polar orthorhombic Hf0.5Zr0.5O2 with Ti substituting for 12.5% of the cations, (001) thin film, in-plane biaxial strain 0%, one Hf14Zr14Ti4O64 quasirandom supercell, homogeneous ferroelectric switching with the path passing through the tetragonal polymorph / r2SCAN+rVV10 (remark: this method missed its lab check; the tetragonal structure is distorted; real films switch at far lower fields) / ideal coercive field from the steepest point of the switching energy profile, forward: 10.3 MV/cm / homogeneous-switching coercive field from the path's steepest slope, backward: 12.9 MV/cm
wurtzite ZnS with Ca on 33.3% of the cation sites, stress-free, one quasi-random Zn32Ca16S48 cell, uniform polarization reversal through the layered hexagonal structure / r2SCAN+rVV10 (remark: this method missed its lab check; real films switch at far lower fields) / ideal coercive field from the steepest point of the switching energy profile, forward: 18.3 MV/cm / homogeneous-switching coercive field from the path's steepest slope, backward: 17.7 MV/cm
polar orthorhombic (Pca21) HfO2 with Sc on 12.5% of the cation sites and W on 6.25% of the cation sites, mechanically free, single SQS configuration Hf26Sc4W2O64, uniform polarization flip, spacer layers turn polar and polar layers turn into spacers / DFT (r2SCAN) (remark: the same calculation in r2SCAN+rVV10 missed its lab check; another path to the same state is lower; real films switch at far lower fields) / ideal coercive field from the steepest point of the switching energy profile, forward: 14.3 MV/cm / homogeneous-switching coercive field from the path's steepest slope, backward: 22.2 MV/cm
zinc- and zirconium-codoped wurtzite AlN, with 16.7% and 16.7% of cation sites occupied, respectively, (0001) epitaxial film, biaxial strain of -1%, alloy modelled by one Al32Zn8Zr8N48 SQS, spatially uniform P reversal passing through hexagonal BN-like layers / DFT-PBEsol (remark: the same calculation in r2SCAN+rVV10 missed its lab check; real films switch at far lower fields) / ideal coercive field from the steepest point of the switching energy profile, forward: 28.8 MV/cm / homogeneous-switching coercive field from the path's steepest slope, backward: 28.8 MV/cm
polar orthorhombic (Pca21) Hf0.75Zr0.25O2 with Si on 6.25% of the cation sites, stress-free, one quasi-random Hf23Zr7Si2O64 cell, uniform polarization reversal through the tetragonal structure / DFT-PBEsol (remark: the same calculation in r2SCAN+rVV10 missed its lab check; the tetragonal structure is distorted; real films switch at far lower fields) / ideal coercive field from the steepest point of the switching energy profile, forward: 31.8 MV/cm / homogeneous-switching coercive field from the path's steepest slope, backward: 9.3 MV/cm
wurtzite Al0.75Sc0.25N with C on 2.08% of the anion sites and O on 2.08% of the anion sites, stress-free, one quasi-random Al36Sc12CN46O cell, uniform polarization reversal through the layered hexagonal structure / DFT (r2SCAN) (remark: the same calculation in r2SCAN+rVV10 missed its lab check; real films switch at far lower fields) / ideal coercive field from the steepest point of the switching energy profile, forward: 17.4 MV/cm / homogeneous-switching coercive field from the path's steepest slope, backward: 16.9 MV/cm
polar orthorhombic (Pca21) HfO2 with Ca on 6.25% of the cation sites and W on 6.25% of the cation sites, stress-free, one quasi-random Hf28Ca2W2O64 cell, uniform polarization reversal with oxygen crossing the cation planes, through Pbcm / DFT (LDA) (remark: the same calculation in r2SCAN+rVV10 missed its lab check; real films switch at far lower fields) / ideal coercive field from the steepest point of the switching energy profile, forward: 18.6 MV/cm / homogeneous-switching coercive field from the path's steepest slope, backward: 19.0 MV/cm
Hf0.5Zr0.5O2 in the polar orthorhombic Pca2_1 phase, (011) thin film, in-plane biaxial strain 0%, one Hf16Zr16O64 quasirandom supercell, homogeneous ferroelectric switching with the path passing through the tetragonal polymorph / r2SCAN+rVV10 (remark: this method missed its lab check; real films switch at far lower fields) / ideal coercive field from the steepest point of the switching energy profile, forward: 14.5 MV/cm / homogeneous-switching coercive field from the path's steepest slope, backward: 14.6 MV/cm